{"compound": "Fe3Ga2", "space_group": "R-3m, #166", "system": "(11-20) slab, 6.1 Å thin film", "method": "vdW-DF-cx", "remark": "doubtful: it includes the strain energy of another functional's geometry", "E_surf [J m-2]": 2.2}
{"compound": "PtGeSb", "space_group": "P21/c, #14", "system": "(0 0 1) slab, 11.7 Å thin film", "method": "PET-OMat-S (machine-learned potential)", "E_surf [J m-2]": 0.8}
{"compound": "SrCa3Zn", "space_group": "Cm", "system": "(010) surface, 8.2 Å film", "method": "DFT (PBEsol)", "E_surf [J m-2]": 0.6}
{"compound": "Cd2Zn2S3Te", "space_group": "R3m, #160", "system": "(11-20) slab, 4.0 Å thin film", "method": "r2SCAN+SOC", "remark": "doubtful: it includes the strain energy of another functional's geometry", "E_surf [J m-2]": 0.2}
{"compound": "Y3C", "space_group": "R-3m", "system": "(11-20) surface, 8.9 Å film", "method": "rMS-RPBEl", "remark": "doubtful: it includes the strain energy of another functional's geometry", "E_surf [J m-2]": 1.2}
{"compound": "Hf5Ga", "space_group": "Cmmm, #65", "system": "(0 1 0) slab, 13.1 Å thin film", "method": "SCAN+rVV10", "remark": "doubtful: it includes the strain energy of another functional's geometry", "E_surf [J m-2]": 2.2}
{"compound": "Na4OI2", "space_group": "I4/mmm, #139", "system": "(1 0 0) slab, 11.6 Å thin film", "method": "MS-PBEl", "remark": "doubtful: it includes the strain energy of another functional's geometry", "E_surf [J m-2]": 0.2}
{"compound": "BaLaSi2", "space_group": "Cmcm", "system": "(100) surface, 9.1 Å film", "method": "hybrid DFT (HSE06)", "remark": "doubtful: it includes the strain energy of another functional's geometry", "E_surf [J m-2]": 0.9}
{"compound": "strontium metasilicate", "space_group": "Pna21, #33", "system": "(0 1 0) slab, 5.6 Å thin film", "method": "DFT (PBEsol)", "E_surf [J m-2]": 0.6}
{"compound": "Co3GaAl2", "space_group": "P4/mmm, #123", "system": "(1 1 0) slab, 4.0 Å thin film", "method": "hybrid DFT (HSE06)", "remark": "doubtful: it includes the strain energy of another functional's geometry", "E_surf [J m-2]": 1.3}
{"compound": "RuGa2", "space_group": "Fddd", "system": "(001) surface, 13.0 Å film", "method": "hybrid DFT (HSE06)", "remark": "doubtful: it includes the strain energy of another functional's geometry", "E_surf [J m-2]": 1.9}
{"compound": "SrAg2GaSi", "space_group": "I4mm, #107", "system": "(1 0 0) slab, 8.9 Å thin film", "method": "DFT (r2SCAN)", "E_surf [J m-2]": 0.9}
{"compound": "AlBP2", "space_group": "Pmn21, #31", "system": "(1 0 0) slab, 8.6 Å thin film", "method": "hybrid DFT (HSE06)", "E_surf [J m-2]": 0.6}
{"compound": "Nb8Au", "space_group": "I4/mmm, #139", "system": "(1 0 0) slab, 14.5 Å thin film", "method": "PET-MAD-S 1.6 (machine-learned potential)", "E_surf [J m-2]": 2.8}
{"compound": "pyrite-type GeN2", "space_group": "Pa-3", "system": "(110) surface, 5.0 Å film", "method": "TPSS", "remark": "doubtful: it includes the strain energy of another functional's geometry", "E_surf [J m-2]": 2.3}
{"compound": "Be2SnSiP4", "space_group": "I-4", "system": "(100) surface, 5.2 Å film", "method": "r2SCAN+rVV10", "E_surf [J m-2]": 1.2}
{"compound": "SrGa2Al", "space_group": "Pnma, #62", "system": "(0 0 1) slab, 17.2 Å thin film", "method": "PET-MAD-S 1.6 (machine-learned potential)", "E_surf [J m-2]": 0.9}
{"compound": "ScV2B6", "space_group": "P6/mmm, #191", "system": "(10-10) slab, 18.1 Å thin film", "method": "SevenNet-l3i5 (machine-learned potential)", "E_surf [J m-2]": 3.2}
{"compound": "MgPbS2", "space_group": "R-3m, #166", "system": "(11-20) slab, 9.7 Å thin film", "method": "r2SCAN+rVV10", "E_surf [J m-2]": 0.8}
{"compound": "La2Pd2Te", "space_group": "P4/mbm", "system": "(100) surface, 3.9 Å film", "method": "MACE-MPA-0 (machine-learned potential)", "E_surf [J m-2]": 0.7}
{"compound": "Fe5Co3PtNi", "space_group": "P4mm, #99", "system": "(1 1 0) slab, 5.8 Å thin film", "method": "DFT (r2SCAN)", "E_surf [J m-2]": 2.4}
{"compound": "Au4Al3", "space_group": "I4/mmm, #139", "system": "(1 1 0) slab, 7.3 Å thin film", "method": "DFT (PBEsol)", "E_surf [J m-2]": 0.8}
{"compound": "FePt2Ni2", "space_group": "R3m, #160", "system": "(11-20) slab, 6.6 Å thin film", "method": "optB88-vdW", "remark": "doubtful: it includes the strain energy of another functional's geometry", "E_surf [J m-2]": 2.4}
{"compound": "CaScSe2", "space_group": "R-3m", "system": "(11-20) surface, 5.9 Å film", "method": "DFT (LDA)", "remark": "doubtful: it includes the strain energy of another functional's geometry", "E_surf [J m-2]": 1.0}